Calculated properties

At the HSE06 on r2SCAN geometries level, a Zn atom (bonded to 4 O; 3.84 Å from the defect) at interstitial H (charge +1; as a hydroxyl; nearest metals In at 2.6 Å, In at 2.7 Å, In at 2.7 Å, In at 2.8 Å and In at 2.9 Å) in amorphous ternary oxide containing indium and zinc in a mole ratio of 1 to 1 (remark: such values missed their lab check; a learned potential made the glass) shows a ⁶⁷Zn quadrupolar coupling constant C_Q of 10.0 MHz. At the r2SCAN+rVV10 on rescaled rev-vdW-DF2 geometries level, substitutional Hf at the Ni site 0.1 Å below the Ni/Si-terminated NiSi(010) surface (hafnium atom shifts off its nominal site on relaxing, crystal axes b < a < c) (remark: the same calculation in rev-vdW-DF2 missed its lab check on pure metals; metastable, as a structure with a displaced host atom lies lower) shows a reaction energy for substituting Hf for Ni, consuming solid Hf and forming ferromagnetic solid Ni of 0.03 eV and an energy of segregation from the corresponding site 5.0 Å deep to this site (negative if favorable) of -2.34 eV. At the harmonic transition-state theory on RPBE//rev-vdW-DF2 level, (CH3)3CNH2* → (CH3)3CNH* + H* on Cp-precovered Mo(110) (2.3 Cp/nm²) (slab cell with a surface area of 1.75 nm²) (remark: any barrier to entering the layer is left out; may be too fast, as any rise to the separated fragments isn't counted) shows a log10 of the reactive sticking probability at 300 °C, assuming no blocking by the layer of -16.0. According to r2SCAN+rVV10, the band of the bend of OH bonded to Si and Zr (mixed with the bend of OH bonded to Si; Si-O stretch of OH bonded to Si; one mode per cell) at the reacting site before the step Zr-O-H* + HfCl4 → Zr-O-HfCl3* + HCl (earlier: ZrCl4 binds at O-H and loses Cl as HCl, then H2O replaces the grafted group's Cl with OH, releasing HCl (three times)) on alpha-cristobalite SiO2 (101) surface carrying 4.9 × 10¹⁴ single silanols/cm² (1.6 nm² per periodic cell) has a fraction of the band's vibrational character from the assigned motion of 36 %.